Computed values

r2SCAN+U run on cesium cobalt fluoride Cs₃Co₂F₉ [#1] finished: E_form = -2.60 eV atom⁻¹
DFT (r2SCAN) run on Pt₂InSbS₂ [#4] finished: E_form = -0.57 eV atom⁻¹
r2SCAN+rVV10 run on CoCl₂·2H₂O [#12] finished: E_form = -1.09 eV atom⁻¹; vs lab value: formation enthalpy -220.6 kcal/mol for CoCl2(H2O)2 (298.15 K)
DFT (PBE) run on yttrium osmium bromide Y₄OsBr₄ [#15], ISPIN = 1 finished: E_form = -1.29 eV atom⁻¹
r2SCAN+rVV10 run on orthorhombic perovskite ScCrO₃ finished: E_form = -3.19 eV atom⁻¹
hybrid DFT (HSE06) run on LiTmO2 [I41/amd] finished: E_form = -3.09 eV atom⁻¹
r2SCAN+rVV10 run on Ca4CdSb4 [Cmce] finished: E_form = -0.94 eV atom⁻¹
r2SCAN+rVV10 run on potassium chromium chloride K₂CrCl₄ [#2] finished: E_form = -1.85 eV atom⁻¹; vs lab value: K2CrCl4 (phase not stated): formation enthalpy -303.6 kcal/mol
r2SCAN+U run on double perovskite Sr₂CrReO₆ [#87] finished: E_form = -2.65 eV atom⁻¹
r2SCAN+U run on cesium iron fluoride CsFe₂F₇ [#71] finished: E_form = -2.75 eV atom⁻¹
DFT (PBE) run on Bi₄Si₃O₁₂ [#217] finished: E_form = -1.83 eV atom⁻¹
r2SCAN+rVV10 run on KMn₂SbO [#107] finished: E_form = -0.84 eV atom⁻¹
DFT (r2SCAN) run on Mn-Co-Ga-Al compound MnCo₄Ga₂Al [#123] finished: E_form = -0.29 eV atom⁻¹
DFT (r2SCAN) run on Co4Pt [P-3m1] finished: E_form = 0.05 eV atom⁻¹
DFT (r2SCAN) run on cesium gold fluoride CsAuF₄ [#71] finished: E_form = -1.97 eV atom⁻¹
DFT (r2SCAN) run on cesium lead fluoride Cs₂PbF₆ [#164] finished: E_form = -2.66 eV atom⁻¹
DFT (r2SCAN) run on vanadium iridium silicide V₉Ir₃Si₄ [#25] finished: E_form = -0.62 eV atom⁻¹
r2SCAN+rVV10 run on potassium gold selenide K₃AuSe₂ [#167] finished: E_form = -1.09 eV atom⁻¹
DFT (r2SCAN) run on Na₂AgCd₂O₂F₃ [#129] finished: E_form = -1.88 eV atom⁻¹
DFT (r2SCAN) run on Ba7Ir4 [I-43m] finished: E_form = 0.14 eV atom⁻¹
DFT (r2SCAN) run on K₇Ni₄S₂F₇ [#65] finished: E_form = -2.10 eV atom⁻¹
r2SCAN+rVV10 run on MnFeO3 [Pnma] finished: E_form = -1.89 eV atom⁻¹
r2SCAN+rVV10 run on cesium zirconium fluoride Cs₂ZrF₆ [#225] finished: E_form = -3.69 eV atom⁻¹
rev-vdW-DF2 run on thallium chloride TlCl₃ [#12] finished: E_form = -0.80 eV atom⁻¹; vs lab value: formation enthalpy -315.1 kJ/mol (298.15 K)
DFT (r2SCAN) run on Mn-Fe-Be compound MnFeBe₄ [#164] finished: E_form = -0.24 eV atom⁻¹
DFT (PBE) run on lithium magnesium palladium hydride LiMgPdH₆ [#216] finished: E_form = -0.11 eV atom⁻¹
r2SCAN+rVV10 run on LaSbTe [#129] finished: E_form = -1.49 eV atom⁻¹
DFT (r2SCAN) run on Ba2Fe3NiAs4 [Ibam] finished: E_form = -0.69 eV atom⁻¹
r2SCAN+U+rVV10 run on vanadium fluoride VF₃ [#74] finished: E_form = -3.17 eV atom⁻¹; vs lab value: VF3 (R-3c): formation enthalpy -319 kcal/mol, or -3.46 eV/atom (298 K)
r2SCAN+rVV10 run on Hg₂As₂PBr [#15] finished: E_form = -0.22 eV atom⁻¹
r2SCAN+rVV10 run on yellow-phase CsSnI3 [Pnma] finished: E_form = -1.07 eV atom⁻¹
r2SCAN+rVV10 run on bismuth tin telluride Bi₄SnTe₇ [#156] finished: E_form = -0.27 eV atom⁻¹; vs lab value: Bi4SnTe7 (P-3m1): formation enthalpy -255.8 kJ/mol (298 K, EMF)